First-principles data

Crystal	Symmetry	Functional	Result
intermetallic Sr2CaGa2	P4/mbm	r2SCAN	magnetization M 0.05 μ_B/atom
ordered TiCuGe0.5Si0.5As	P-4m2	r2SCAN	plasma energy ħω_p 3.06 eV; root-mean-square Fermi velocity 4.92 ×10⁵ m/s; resistivity–mean free path product (ρλ) 26.8 ×10⁻¹⁶ Ω m²; lowest plasma frequency ωp 1.97 eV; highest plasma frequency ωp in any direction 3.48 eV; resistivity scaling figure of merit ρλ for the best axis 21.8 ×10⁻¹⁶ Ω m²
RbLiTiSe3 (rubidium lithium titanium selenide)	C2/c	r2SCAN+rVV10	formation energy -1.41 eV per atom
Sr3AlV2O9 (strontium aluminum vanadium oxide)	P-3m1	r2SCAN+U	ε1 at 633 nm 6.0; imaginary part of the relative permittivity at 633 nm 0.11
CaLaTi2O6 (calcium lanthanum titanium oxide)	Pc	r2SCAN+U	occupation n_5d per La atom 1.2; band center ε_5d − E_VBM of occupied La states -5.60 eV; occupation n_4f per La atom 0.2; band center ε_4f − E_VBM of occupied La states -4.49 eV; occupation n_3d per Ti atom 2.0; band center ε_3d − E_VBM of occupied Ti states -4.97 eV
CaCrSiO5	C2/c	r2SCAN+U	magnetization M 0.25 μ_B/atom
PbC12N4H10Cl2	P-1	r2SCAN+rVV10	shortest C–H bond length 1.08 Å; shortest C–N bond length 1.29 Å; nearest-neighbour C–C distance 1.38 Å; shortest H–Cl bond length 2.57 Å; shortest Pb–N bond length 2.66 Å
Cs4Cd2PbGe (cesium cadmium lead germanide)	Amm2	r2SCAN	shortest Cd–Ge bond length 2.60 Å; shortest Cd–Pb bond length 2.84 Å; nearest-neighbour Cs–Cs distance 3.93 Å; shortest Cs–Ge bond length 3.94 Å